Calculated properties

DFT-r2SCAN predicts that V4Mo3Ir intermetallic (P4/mmm) has a zz component of the Ir electric-field-gradient tensor in its principal axis system of 1.76 ×10²¹ V/m² and an iridium electric field gradient (EFG) asymmetry parameter of 0.00. DFT-r2SCAN gives the 193Ir Mössbauer effect in Ca2IrPt3Ga4 intermetallic (P-4m2) a quadrupole splitting ΔE_Q of Ir of 2.56 mm/s, a zz component of the Ir electric-field-gradient tensor in its principal axis system of 16.6 ×10²¹ V/m² and an iridium electric field gradient (EFG) asymmetry parameter of 0.00. r2SCAN with spin–orbit coupling gives Ge7Si9 (Pm) (remark: The undoped crystal's own electrons and holes change the coefficient by 10 μV/K or more up to 10¹⁸ per cm³ at 600 K and up to 10¹⁹ at 900 K, and the second set's often at heavier doping and lower temperature too. Those values hang on the gap, and on giving electrons and holes the same relaxation time. r2SCAN usually makes a gap too narrow. HSE06 gives these bands a gap of 0.95 eV) a S (undoped, highest-σ direction, 900 K) of 50 μV/K. DFT-r2SCAN predicts that La2ZnRhO6 (R-3) has a T_Curie of 46 K, a mean-field ordering temperature of 59 K, an asymptotic Curie temperature of 59 K, a magnon band width of 53 meV, a spin-wave exchange stiffness D of 147 meV Å² and an exchange stiffness constant A_ex of 0.48 pJ/m. DFT-r2SCAN predicts that the a-Sr0.8Hf0.2O1.2/GaN interface (remark: a learned potential made the glass) has a volumetric mass density of the gate dielectric of 5.081 g/cc and an optical dielectric constant of the insulator of 3.273. r2SCAN with spin–orbit coupling gives Fe3Rh2Pd intermetallic (P4/mmm) an orbital magnetic moment of rhodium with spins along c of 0.067 μ_B, an orbital magnetic moment of palladium with spins along c of 0.042 μ_B, a Rh orbital moment for magnetization along the a axis of 0.064 μ_B and a Pd orbital moment for magnetization along the a axis of 0.034 μ_B. r2SCAN with spin–orbit coupling gives Rh2CrAl (Fm-3m) a magnetocrystalline anisotropy K of 0.0024 MJ/m³ and an E_MAE of 0.0008 meV per magnetic atom. DFT-r2SCAN predicts that BaCu intermetallic (Pnma) has a total DOS at the Fermi energy of 0.43 per eV per atom and a band value of the electronic specific heat coefficient of 2.02 mJ/(mol K²). r2SCAN+rVV10 with HSE06 band edges predicts that F-43m ZnS(110) on C2/c Bi2Se3O10(100) (remark: this method missed its lab check) has a CBO (ZnS relative to Bi2Se3O10) of 0.95 eV. DFT-r2SCAN predicts that the 197Au Mössbauer effect in CaMgAu2 intermetallic (R-3m) has a quadrupole splitting ΔE_Q of Au of 1.56 mm/s, a zz component of the Au electric-field-gradient tensor in its principal axis system of 14.7 ×10²¹ V/m² and a gold electric field gradient (EFG) asymmetry parameter of 0.00. DFT-r2SCAN predicts that Ba2LaIr intermetallic (R3m) has a zz component of the Ir electric-field-gradient tensor in its principal axis system of -8.51 ×10²¹ V/m² and an iridium electric field gradient (EFG) asymmetry parameter of 0.00. DFT-r2SCAN predicts that titanium iron phosphide (TiFeP) (Pnma) has an asymptotic Curie temperature of 255 K. DFT-r2SCAN gives CaPt2Zn intermetallic (R-3m) a zz component of the Pt electric-field-gradient tensor in its principal axis system of -30.6 ×10²¹ V/m² and a platinum electric field gradient (EFG) asymmetry parameter of 0.37. r2SCAN+rVV10 with HSE06 band edges predicts that cubic Cu3NbS4(110) with a cubic PbSe(110) overlayer (remark: this method missed its lab check) has a CBO (PbSe relative to Cu3NbS4) of -1.51 eV. r2SCAN with HSE06 band edges gives the Ti_{Nb} defect in lithium tantalum niobium oxide (Li4TaNb3O12) (R3) (Wyckoff position 3a at (0, 0, 0.86), chemical potentials most favourable to the defect) a defect formation enthalpy with the Fermi energy at midgap of 0.51 eV. r2SCAN+rVV10 gives IrO2H5Cl6 (C2/c) a zz component of the Ir electric-field-gradient tensor in its principal axis system of 26.4 ×10²¹ V/m², an iridium electric field gradient (EFG) asymmetry parameter of 0.67, an absolute value of the nuclear quadrupole coupling constant of iridium of 521 MHz and a highest ν_NQR(Ir) of 279 MHz. r2SCAN with HSE06 band edges predicts that B on Si's site in K6Si2O7 (P21/c) has a classical barrier height E_b for radiationless electron capture at defect charge 0 of 0.22 eV and an emission maximum assuming radiative electron capture by a center of charge 0 of 1.20 eV. DFT-r2SCAN predicts that the 193Ir Mössbauer effect in La2RhIrGa intermetallic (P4/nmm) has a quadrupole splitting ΔE_Q of Ir of 2.66 mm/s, a zz component of the Ir electric-field-gradient tensor in its principal axis system of 17.2 ×10²¹ V/m² and an iridium electric field gradient (EFG) asymmetry parameter of 0.00. r2SCAN+rVV10 shifted to the HSE06 gap predicts that Zr3Br4Cl2 (P3m1) has an optical absorption coefficient for vertical transitions at a wavelength of 589 nm of 22 per μm. r2SCAN with spin–orbit coupling gives electron transport in barium strontium molybdenum oxide (Ba3SrMo4O16) (P1) a (PF/τ)_max (600 K) of 8.3 ×10¹⁰ W/(m K² s) and a (PF/τ)_max (900 K) of 9.8 ×10¹⁰ W/(m K² s). r2SCAN+U predicts that A-site-ordered perovskite PrCu3Fe4O12 (at T = 600 K) has a phonon frequency below which 50% of the heat is carried for a grain size of 100 nm of 84 1/cm and a phonon frequency below which 90% of the heat is carried for a grain size of 100 nm of 250 1/cm. DFT-r2SCAN predicts that Nb2IrPd (P4/mmm) has a zz component of the Nb electric-field-gradient tensor in its principal axis system of -0.95 ×10²¹ V/m², an absolute value of the nuclear quadrupole coupling constant of niobium of 7.35 MHz, a zz component of the Ir electric-field-gradient tensor in its principal axis system of 3.85 ×10²¹ V/m² and an iridium electric field gradient (EFG) asymmetry parameter of 0.00. r2SCAN with spin–orbit coupling gives CrB-type manganese monoboride an orbital magnetic moment of manganese with spins along c of 0.024 μ_B and a Mn orbital moment for magnetization along the a axis of 0.022 μ_B. r2SCAN+rVV10 shifted to the HSE06 gap predicts that mercury technetium bromide (Hg2TcBr8) (C2/m) has a refractive index n for 589 nm light polarised nearly normal to the b–c plane of 2.62, a refractive index along the b axis at 589 nm of 2.67 and a refractive index (589 nm, 4° from c) of 2.75. DFT-r2SCAN predicts that Ni3Ir2 intermetallic (R-3m) has a spin-wave exchange stiffness D of 606 meV Å² and an exchange stiffness constant A_ex of 14 pJ/m. GW (G0W0@r2SCAN) predicts that distrontium cerate (Sr2CeO4) (Pbam) has a calculated electronic band gap of 4.5 eV. r2SCAN+rVV10 and r2SCAN gives orthorhombic bismuth selenide (Pnma) a polaron effective mass m_p* (holes) of 1.1 mₑ. r2SCAN+rVV10 gives Mo0.5W0.5Se2/BiITe bilayer a potential step due to the interface dipole of 0.004 eV. r2SCAN with spin–orbit coupling predicts that CoPt2Cu intermetallic (Pmmm) has a magnetocrystalline anisotropy K of 2.72 MJ/m³, an E_MAE of 0.91 meV per magnetic atom, an anisotropy field B_a of 12 T, a κ (magnetic hardness) of 3.14 and an upper limit of the energy product of 69 kJ/m³. r2SCAN with spin–orbit coupling predicts that La3AsS6 (Cmc21) has an intrinsic S_aa(900 K) of -378 μV/K, a thermoelectric power of the undoped crystal parallel to the b axis at 900 K of -351 μV/K and a thermopower S (undoped, c direction, 900 K) of 661 μV/K. r2SCAN with HSE06 band edges predicts that the Gd_{Zr} defect in ferroelectric orthorhombic zirconia (optimal growth conditions for forming the defect) has a defect formation enthalpy with the Fermi energy at midgap of -0.05 eV. r2SCAN with hybrid band edges predicts that amorphous Al0.6Sc0.4O1.29N0.14 on GaN (remark: a learned potential made the glass; this method missed its lab check) has a VBO (GaN relative to Al0.6Sc0.4O1.29N0.14) of 0.48 eV.